Q: What does ωB97X-D3(BJ) give for gaseous RhH(PF3)3⁺ (doublet, cation of: hydridotris(trifluorophosphine)rhodium)?
A: The zero-point vibrational energy (ZPVE) is 1.118 eV.